Calculated properties

At the SevenNet-0 (machine-learned potential) level, Sc₃Pd₂ [P4/mmm] shows an elastic constant C44 of 18.21 GPa, a Poisson's ratio (Hill average) of 0.421, a longitudinal speed of sound in a polycrystal of 4.148 km/s, a transverse speed of sound in a polycrystal of 1.534 km/s and an elastic Debye temperature of 192.6 K.

At the DFT (r2SCAN) level, GeSi2C2Sn [P63mc] shows a density of states within about 0.4 eV of the Fermi level of 0.122 states/eV per atom.

According to BLYP, Ni substituting for Pt in PtAu2 [I4/mmm] (1 in 9) (remark: doubtful: it includes the strain energy of another functional's geometry) has a substitution energy of 0.29 eV.

According to DFT-PBEsol, Mo substituting for V in VW [Pm-3m] (1 in 16) has a density of states within about 0.4 eV of the Fermi level of 0.819 states/eV per atom.

At the GW (G₀W₀@r2SCAN) level, the Ti_Ge defect in germanium disulfide (GeS₂) [I-42d] (1 of 10 replaced) shows a calculated widest gap near the Fermi level of 3.381 eV and a calculated gap between filled and empty levels of 3.381 eV. Experiment gives undoped GeS2 (phase not stated) a band gap of 3.4 eV.

According to MS-B86bl, the Si_Ge defect in Sc₄Ir₇Ge₆ [Im-3m] (1 of 12 replaced) (remark: doubtful: it includes the strain energy of another functional's geometry) has a substitution energy of -0.40 eV.

At the hybrid DFT (HSE06) level, the (001) surface of LuSn2 [Cmcm] (10.6 Å film) shows a calculated band gap of 0.00 eV.

At the HSE12s+SOC level, NbCu₂ [P6/mmm] shows a calculated band gap of 0.00 eV.